{"compound": "MgCu2-type ZrW2(110) deposited on cubic ZnS(110)", "method": "r²SCAN+rVV10", "smallest cross-interface atomic separation [Å]": 2.35, "potential step due to the interface dipole [eV]": -0.0799}
{"compound": "tetragonal Zr3Te(110) contact to cubic BP(110)", "method": "r²SCAN+rVV10 with HSE06 band edges", "remark": "this method failed a lab check: a barrier's change between two metals on one substrate", "n-type Schottky barrier height [eV]": 0.897, "p-type Schottky barrier height [eV]": 1.05}
{"compound": "A15 Nb3Te(100) deposited on TiO2(112) [I41/amd]", "method": "r²SCAN+rVV10", "smallest cross-interface atomic separation [Å]": 2.07, "potential step due to the interface dipole [eV]": -1.64}
{"compound": "Fm-3m Ag(111) on Fm-3m Rb2Te(111)", "method": "r²SCAN+rVV10", "remark": "this method failed a lab check: work of separation", "work of separation [J m-2]": 0.412}
{"compound": "orthorhombic CoB(001) deposited on orthorhombic Zn2SnO4(011) [spinel (111)], lattice match 2", "method": "r²SCAN+rVV10", "smallest cross-interface atomic separation [Å]": 1.34, "potential step due to the interface dipole [eV]": -0.988}
{"compound": "body-centered cubic Mo(111) deposited on cubic ZnS(111)B, lattice match 3", "method": "r²SCAN+rVV10", "remark": "this method failed a lab check: work of separation", "work of separation [J m-2]": 2.28}
{"compound": "Pnma LaInO3(100) on P-4m2 AlInP2(112) [zincblende (110)]", "method": "r²SCAN+rVV10", "work of separation [J m-2]": 1.57, "smallest cross-interface atomic separation [Å]": 1.80, "potential step due to the interface dipole [eV]": -1.16}
{"compound": "NaSb0.75Ta0.25O3/PbTiO3 interface on NdGaO3(001)", "method": "a dielectric-dependent hybrid with spin–orbit coupling", "barrier height for holes going from NaSb0.75Ta0.25O3 to PbTiO3 [eV]": -2.06, "calculated energy gap of NaSb0.75Ta0.25O3 [eV]": 4.58, "calculated energy gap of PbTiO3 [eV]": 2.31}
{"compound": "cubic CdSe(110) deposited on SiC(110) [F-43m]", "method": "r²SCAN+rVV10", "work of separation [J m-2]": 1.35, "smallest cross-interface atomic separation [Å]": 2.23, "potential step due to the interface dipole [eV]": -0.497}
{"compound": "orthorhombic AlGaN2(100) [wurtzite (11-20)] deposited on hexagonal K3P(0001), lattice match 2", "method": "r²SCAN+rVV10", "work of separation [J m-2]": 0.641, "smallest cross-interface atomic separation [Å]": 2.45, "potential step due to the interface dipole [eV]": 2.66}
{"compound": "face-centered cubic Au(111) deposited on hexagonal YCu5(0001)", "method": "r²SCAN+rVV10", "work of separation [J m-2]": 3.29, "smallest cross-interface atomic separation [Å]": 2.65, "contact potential difference Φ(Au) − Φ(YCu5) [eV]": 0.670}
{"compound": "Hf6PtSb2", "space_group": "P-62m", "method": "r²SCAN", "K0 [GPa]": 137}
{"compound": "hexagonal TaS2(0001) deposited on cubic VH2(110), lattice match 3", "method": "r²SCAN+rVV10", "work of separation [J m-2]": 1.93, "smallest cross-interface atomic separation [Å]": 2.35, "contact potential difference Φ(TaS2) − Φ(VH2) [eV]": 2.32}
{"compound": "TaMoC", "space_group": "Pnma", "method": "r²SCAN", "density [g/cm³]": 12.27, "decomposition energy ΔEd (compound minus competing phases) [meV atom⁻¹]": 24, "atomization energy per atom [eV per atom]": 7.51, "D(EF) [per eV per atom]": 0.43}
{"compound": "Cr(110) on a TiN(110) substrate", "method": "r²SCAN+rVV10", "work of separation [J m-2]": 3.69, "effective work of adhesion min(W_sep, 2γ_metal) [J m-2]": 3.69, "contact angle (CA) [°]": 79.8, "equilibrium interfacial distance d0 [Å]": 1.91}
{"compound": "cubic AgBr(100)/cubic SrTiO3(100) heterojunction", "method": "r²SCAN+rVV10 with HSE06 band edges", "barrier height for holes going from AgBr to SrTiO3 [eV]": 0.967, "barrier height for electrons going from SrTiO3 to AgBr [eV]": -0.424}